| crystal | space group | functional | result |
|---|---|---|---|
| Ba<sub>2</sub>SrO<sub>3</sub> | Fddd | HSE06 hybrid DFT | computed E<sub>gap</sub> 3.7 eV |
| Y<sub>4</sub>Ru<sub>2</sub>Pd | R-3m | r2SCAN meta-GGA | ε′(633 nm) -6.1; imaginary relative permittivity (2nk) at 633 nm 19 |